We ran DFT-PBEsol on Au3CuLa2 [No. 25] and found that its B_0 is 87 GPa.

We ran MACE-MPA-0 (machine-learned potential) on Al8NiTi2 [No. 123] and found that its B_0 is 115 GPa.

When La2SiZn [No. 38] is calculated with DFT-PBEsol, the B_0 is 56 GPa.

When AlAs2Bi2In3 [No. 156] is calculated with DFT-PBEsol, the B_0 is 45 GPa.

We ran PET-OMat-S (machine-learned potential) on Ba4Cl3I2Sb [No. 8] and found that its B_0 is 13 GPa.

We ran PET-OMAD-S (machine-learned potential) on Cd2SnO4 (cadmium orthostannate) [No. 12] and found that its B_0 is 83 GPa.

We ran DFT-PBEsol on CHf3N3Ta [No. 71] and found that its B_0 is 294 GPa.

We ran PET-OMAD-S (machine-learned potential) on C2Si5Sn [No. 38] and found that its B_0 is 104 GPa.